formula; symmetry; method; energy relative to wurtzite [meV/atom]
hexagonal InN; P63/mmc; PBE+SOC; 352.9